formula	system	theory	remark	distortion energy of the surface on adsorption [eV]	E(adsorbate in adsorbed geometry) − E(relaxed free adsorbate) [eV]	interaction energy of adsorbate and substrate frozen in their adsorbed geometries [eV]	dispersion component of the adsorption energy from the nonlocal correlation functional [eV]	ZPE change on adsorption [eV]	largest harmonic wavenumber of the adsorbed species [cm⁻¹]
N$_{2}$H$_{4}$ adsorbed on α-cristobalite SiO$_{2}$(101) with 2.4 –OSi(CH3)3 and 2.4 –OH per nm²	0.61 intact molecules per nm²	r2SCAN+rVV10	one of several forms of this termination	0.23	0.01	-1.14	-0.24	0.08	3532